First-principles data

[DLPNO-CCSD(T)/CBS//B3LYP-D4 plus ωB97M-V/SMD solvation] the aqueous cleavage of the Si-H bond of Si(OH)F2-H by HF, 3 further explicit waters, etchant at 1 mol/L, associative path (remark: this method missed its lab check; the change with temperature is unreliable): log10 k (Eyring, per bond, k in s⁻¹, 80 °C, 1 M etchant) = 1.3
[ωB97M-V/C-PCM//B3LYP-D4] aqueous-phase scission of the tin–oxygen bond in Sn(OH)3-OSn(OH)3 (a molecular model for SnO2) by HBr, 1 M pre-complexed etchant, +3 explicit H2O, new metal-ligand bond forms first (remark: this method missed its lab check; the change with temperature is unreliable; the metal has fewer neighbors than in many solids, so may react far more easily than its film; the metal may hold too few waters; ωB97M-V's barriers on metals are below measured ones; forms with a further bridge, which can be much lower, were left out): log10(k_Eyring/s⁻¹) per bond at 80 °C with 1 mol/L pre-associated etchant = 5.6
[r2SCAN-D4/SMD//B3LYP-D4] the aqueous cleavage of the Y-O bond of Y(OH)2(H2O)-OY(OH)2(H2O) (a cluster model of Y2O3) by H3PO4, 3 further explicit waters, etchant at 1 mol/L, a path on which the metal first binds the new group (remark: this method missed its lab check; the change with temperature is unreliable; the metal has fewer neighbors than in many solids, so may react far more easily than its film; the metal may hold too few waters; ωB97M-V's barriers on metals are below measured ones; forms with a further bridge, which can be much lower, were left out): log10 k (Eyring, per bond, k in s⁻¹, 80 °C, 1 M etchant) = 5.9, log10 k (Eyring, per bond, k in s⁻¹, 160 °C, 1 M etchant) = 7.1
[LC-ωPBE-D3(BJ)/SMD//B3LYP-D4] aqueous oxidation of the Si-Si bond of SiH2(OH)-Si(SiH3)(GeH3)2 (a cluster model of SiGe) by HO2⁻, reactants plus 3 explicit H2O, etchant conc. 1 M, multistep oxidative route (remark: this method missed its lab check; the change with temperature is unreliable): log10 k (Eyring, per bond, k in s⁻¹, 80 °C, 1 M etchant) = 3.7
[LC-ωPBE-D3(BJ)/SMD//B3LYP-D4] aqueous oxidation of the Si-Si bond of SiH2(SiH3)-SiH3 (a cluster model of silicon) by H2O2 with F⁻, multi-step oxidation pathway, 3 extra explicit waters, 1 mol L⁻¹ pre-associated etchant (remark: this method missed its lab check; the change with temperature is unreliable): log10(k_Eyring/s⁻¹) per bond at 80 °C with 1 mol/L pre-associated etchant = -7.6
[LC-ωPBE-D3(BJ)/SMD//B3LYP-D4] aqueous reaction Si(NHSiH3)(NH2)2-NHSiH3 + OH⁻ (Si–N scission, SiN_x cluster model), associative attack at 1 molar etchant, with 3 more water molecules included explicitly (remark: this method missed its lab check; the change with temperature is unreliable; ωB97M-V's Si-N barriers are far below those from measured etch rates): log10 k (Eyring, per bond, k in s⁻¹, 80 °C, 1 M etchant) = 1.9
[DLPNO-CCSD(T)/CBS//B3LYP-D4 plus ωB97M-V/SMD solvation] H3PO4-mediated Si–O bond cleavage of SiH3-OH in water, associative attack at 1 molar etchant, with 3 more water molecules included explicitly (remark: this method missed its lab check; the change with temperature is unreliable): log10 k (Eyring, per bond, k in s⁻¹, 80 °C, 1 M etchant) = 0.6, log10 k (Eyring, per bond, k in s⁻¹, 160 °C, 1 M etchant) = 1.2
[PBE0-D3(BJ)/SMD//B3LYP-D4] splitting of the germanium–hydrogen bond of Ge(SiH3)3–H (a cluster mimicking SiGe) by solvent water, 3 additional explicit water molecules, pure water, direct pathway without an adduct (remark: this method missed its lab check; the change with temperature is unreliable; ωB97M-V's barriers for Ge and SiGe are far above those from measured etch rates): common logarithm of the transition-state theory (TST) rate per bond per second in pure water at 80 °C = -16.1, common logarithm of the transition-state theory (TST) rate per bond per second in pure water at 160 °C = -12.1
[ωB97M-V/C-PCM//B3LYP-D4] OH⁻-induced splitting of MoO2(OH)-OMoO2OH (MoO3 model cluster) at its Mo–O bond under aqueous conditions, microsolvated by 3 additional H2O, c(etchant) = 1 mol/L, bond hydrolysis (remark: this method missed its lab check; the change with temperature is unreliable; the metal has fewer neighbors than in many solids, so may react far more easily than its film; the metal may hold too few waters; ωB97M-V's barriers on metals are below measured ones; forms with a further bridge, which can be much lower, were left out): log10 k (Eyring, per bond, k in s⁻¹, 80 °C, 1 M etchant) = 9.9
[PBE0-D3(BJ)/SMD//B3LYP-D4] aqueous-phase Si–Si bond scission by water (aided by HF) in the SiH2(SiH3)-SiH3 cluster model of Si, 3 more waters included explicitly, 1 mol dm⁻³ etchant, proceeds directly with no adduct (remark: this method missed its lab check; the change with temperature is unreliable): log10 k (Eyring, per bond, k in s⁻¹, 80 °C, 1 M etchant) = -9.6
[LC-ωPBE-D3(BJ)/SMD//B3LYP-D4] Zr-O bond scission in Zr(OH)3-OSi(OH)3 (Zr silicate cluster model) by aqueous HF in the presence of H3O⁺, 1 M pre-complexed etchant, +3 explicit H2O, new metal-ligand bond forms first (remark: this method missed its lab check; the change with temperature is unreliable; the metal has fewer neighbors than in many solids, so may react far more easily than its film; the metal may hold too few waters; ωB97M-V's barriers on metals are below measured ones; forms with a further bridge, which can be much lower, were left out): log10(k_Eyring/s⁻¹) per bond at 80 °C with 1 mol/L pre-associated etchant = 3.4
[PBE0-D3(BJ)/SMD//B3LYP-D4] the aqueous cleavage of the Si-H bond of Si(GeH3)3-H (a cluster model of SiGe) by F⁻, 3 further explicit waters, etchant at 1 mol/L, associative path (remark: this method missed its lab check; the change with temperature is unreliable): log10 k (Eyring, per bond, k in s⁻¹, 80 °C, 1 M etchant) = -6.6
[LC-ωPBE-D3(BJ)/SMD//B3LYP-D4] aqueous-phase scission of the zirconium–oxygen bond in Zr(OH)3-OZr(OH)3 (a molecular model for ZrO2) by HBr, 1 M pre-complexed etchant, +3 explicit H2O, new metal-ligand bond forms first (remark: this method missed its lab check; the change with temperature is unreliable; the metal has fewer neighbors than in many solids, so may react far more easily than its film; the metal may hold too few waters; ωB97M-V's barriers on metals are below measured ones; forms with a further bridge, which can be much lower, were left out): log10(k_Eyring/s⁻¹) per bond at 80 °C with 1 mol/L pre-associated etchant = 5.0
[ωB97M-V/C-PCM//B3LYP-D4] borosilicate glass B-O scission by HF (aqueous, cluster model B(OH)2-OSi(OH)3), associative attack at 1 molar etchant, with 3 more water molecules included explicitly (remark: this method missed its lab check; the change with temperature is unreliable): log10 k (Eyring, per bond, k in s⁻¹, 80 °C, 1 M etchant) = 3.8
[PBE0-D3(BJ)/SMD//B3LYP-D4] hydrolytic cleavage of the silicon–carbon bond in SiF3-CH(SiH3)2 (a molecular model for SiC or SiCO) by liquid water, neat H₂O, associative path, 3 added explicit H₂O (remark: this method missed its lab check; the change with temperature is unreliable): common logarithm of the transition-state theory (TST) rate per bond per second in pure water at 80 °C = -9.6, common logarithm of the transition-state theory (TST) rate per bond per second in pure water at 160 °C = -7.0
[LC-ωPBE-D3(BJ)/SMD//B3LYP-D4] aqueous cleavage of the In-N bond of [In(OH)3-NH2]⁻ (a cluster model of InN in an alkali) by water, extra explicit H2O: 3, medium: pure water, reaction: hydrolysis (remark: this method missed its lab check; the change with temperature is unreliable; the metal has fewer neighbors than in many solids, so may react far more easily than its film; the metal may hold too few waters; ωB97M-V's barriers on metals are below measured ones): common logarithm of the transition-state theory (TST) rate per bond per second in pure water at 80 °C = 8.7, common logarithm of the transition-state theory (TST) rate per bond per second in pure water at 160 °C = 9.6
[r2SCAN-D4/SMD//B3LYP-D4] Si–O scission by OH⁻(aq) at the Si(OH)2-O linkage of the ring cluster Si(OH)2O(SiH2O)2 representing strained SiO2, associative attack at 1 molar etchant, with 3 more water molecules included explicitly (remark: this method missed its lab check; the change with temperature is unreliable): log10 k (Eyring, per bond, k in s⁻¹, 80 °C, 1 M etchant) = 4.5
[r2SCAN-D4/SMD//B3LYP-D4] hydrolytic Si–Cl bond cleavage by aqueous acid (H3O⁺) in the SiH2(SiH3)–Cl cluster model of halogen-etched Si, associative attack at 1 molar etchant, with 3 more water molecules included explicitly (remark: this method missed its lab check; the change with temperature is unreliable; probably too high, as the hydronium must stay beside the bond): log10 k (Eyring, per bond, k in s⁻¹, 80 °C, 1 M etchant) = 2.4, log10 k (Eyring, per bond, k in s⁻¹, 160 °C, 1 M etchant) = 2.5
[PBE0-D3(BJ)/SMD//B3LYP-D4] oxidation of the Si–H bond in Si(OH)F2-H by peracetic acid in aqueous solution, reactants plus 3 explicit H2O, etchant conc. 1 M, multistep oxidative route (remark: this method missed its lab check; the change with temperature is unreliable): log10 k (Eyring, per bond, k in s⁻¹, 80 °C, 1 M etchant) = 0.7
[LC-ωPBE-D3(BJ)/SMD//B3LYP-D4] aqueous cleavage of the Si-O bond of Si(C3H7)(OH)2-OSiH3 (a cluster model of a low-k film or a silane's monolayer) by HF2⁻, associative attack at 1 molar etchant, with 3 more water molecules included explicitly (remark: this method missed its lab check; the change with temperature is unreliable; a lower path may exist): log10 k (Eyring, per bond, k in s⁻¹, 80 °C, 1 M etchant) = 0.5
[r2SCAN-D4/SMD//B3LYP-D4] aqueous-phase scission of the indium–nitrogen bond in InCl2(H2O)-NH2 (a molecular model for InN) by HF, 3 added explicit waters, c(etchant) = 1 mol/L, via initial addition of the new group to the metal (remark: this method missed its lab check; the change with temperature is unreliable; the metal has fewer neighbors than in many solids, so may react far more easily than its film; the metal may hold too few waters; ωB97M-V's barriers on metals are below measured ones): log10 k (Eyring, per bond, k in s⁻¹, 80 °C, 1 M etchant) = 4.0
[PBE0-D3(BJ)/SMD//B3LYP-D4] Si–O bond cleavage in the low-k organosilicate cluster model Si(CH3)(OH)2–OSiH3 by F⁻ with NH4⁺ in aqueous solution, extra explicit H2O: 3, etchant: 1 mol/L, preassociated, mechanism: associative (remark: this method missed its lab check; the change with temperature is unreliable): log10(k_Eyring/s⁻¹) per bond at 80 °C with 1 mol/L pre-associated etchant = 1.5
[LC-ωPBE-D3(BJ)/SMD//B3LYP-D4] the aqueous cleavage of the Ge-Ge bond of Ge(GeH3)(OH)2-GeH3 (a cluster model of germanium) by HF with H3O⁺, 3 further explicit waters, etchant at 1 mol/L, its parts already together, associative path (remark: this method missed its lab check; the change with temperature is unreliable; ωB97M-V's barriers for Ge and SiGe are far above those from measured etch rates): log10(k_Eyring/s⁻¹) per bond at 80 °C with 1 mol/L pre-associated etchant = -13.1
[ωB97M-V/C-PCM//B3LYP-D4] oxidative attack of peracetic acid on the Ge–Si bond of GeH(GeH3)(SiH3)–SiH3 (a cluster mimicking SiGe) in aqueous medium, single-step oxidation in 1 M etchant, 3 extra water molecules treated explicitly (remark: this method missed its lab check; the change with temperature is unreliable; ωB97M-V's barriers for Ge and SiGe are far above those from measured etch rates): log10 k (Eyring, per bond, k in s⁻¹, 80 °C, 1 M etchant) = -8.0
[PBE0-D3(BJ)/SMD//B3LYP-D4] aqueous-phase reaction SiH2(OH)-Si(GeH3)3 + OH⁻ (Si–Si cleavage, SiGe cluster model), associative attack at 1 molar etchant, with 3 more water molecules included explicitly (remark: this method missed its lab check; the change with temperature is unreliable): log10 k (Eyring, per bond, k in s⁻¹, 80 °C, 1 M etchant) = 4.0
[r2SCAN-D4/SMD//B3LYP-D4] Si-H bond oxidation by aqueous HO2⁻ (SiGe cluster model SiH(GeH3)2-H), reactants plus 3 explicit H2O, etchant conc. 1 M, multistep oxidative route (remark: this method missed its lab check; the change with temperature is unreliable): log10 k (Eyring, per bond, k in s⁻¹, 80 °C, 1 M etchant) = 5.5
[ωB97M-V/C-PCM//B3LYP-D4] wet-chemical oxidation of silicon by an aqueous HCl/H2O2 mixture as modeled at the Si-Si bond of the Si(SiH3)(OH)2-SiH3 cluster, multi-step oxidation pathway, 3 extra explicit waters, 1 mol L⁻¹ pre-associated etchant (remark: this method missed its lab check; the change with temperature is unreliable): log10(k_Eyring/s⁻¹) per bond at 80 °C with 1 mol/L pre-associated etchant = -1.2
[ωB97M-V/C-PCM//B3LYP-D4] aqueous cleavage of the Si-O bond of Si(C2H5)(OH)2-OSiH3 (a cluster model of a low-k film or a silane's monolayer) by HF, associative attack at 1 molar etchant, with 3 more water molecules included explicitly (remark: this method missed its lab check; the change with temperature is unreliable): log10 k (Eyring, per bond, k in s⁻¹, 80 °C, 1 M etchant) = 0.0
[ωB97M-V/C-PCM//B3LYP-D4] aqueous-phase Si–Si bond scission by water (aided by H3PO4) in the SiH(SiH3)(OH)-SiH3 cluster model of Si, associative attack at 1 molar etchant, with 3 more water molecules included explicitly (remark: this method missed its lab check; the change with temperature is unreliable): log10 k (Eyring, per bond, k in s⁻¹, 80 °C, 1 M etchant) = -4.9, log10 k (Eyring, per bond, k in s⁻¹, 160 °C, 1 M etchant) = -3.5
[LC-ωPBE-D3(BJ)/SMD//B3LYP-D4] cleavage of the Si–F bond in the Si(SiH3)3–F cluster model of halogen-etched silicon by OH⁻ in aqueous solution, associative attack at 1 molar etchant, with 6 more water molecules included explicitly (remark: this method missed its lab check; the change with temperature is unreliable; rough, as its top isn't a saddle): log10 k (Eyring, per bond, k in s⁻¹, 80 °C, 1 M etchant) = 8.0
[PBE0-D3(BJ)/SMD//B3LYP-D4] the aqueous cleavage of the In-As bond of In(OH)2(H2O)-AsH2 (a cluster model of InAs) by HBr, 3 further explicit waters, etchant at 1 mol/L, its parts already together, a path on which the metal first binds the new group (remark: this method missed its lab check; the change with temperature is unreliable; the metal has fewer neighbors than in many solids, so may react far more easily than its film; the metal may hold too few waters; ωB97M-V's barriers on metals are below measured ones): log10(k_Eyring/s⁻¹) per bond at 80 °C with 1 mol/L pre-associated etchant = -1.2
[ωB97M-V/C-PCM//B3LYP-D4] H3O⁺-mediated Si–C bond hydrolysis in Si(CH3)3–CH3 (low-k SiCOH cluster model) in aqueous solution, 1 M etchant, +3 explicit H2O, dissociative route (remark: this method missed its lab check; the change with temperature is unreliable; probably too high, as the hydronium must stay beside the bond): log10 k (Eyring, per bond, k in s⁻¹, 80 °C, 1 M etchant) = -12.0, log10 k (Eyring, per bond, k in s⁻¹, 160 °C, 1 M etchant) = -8.9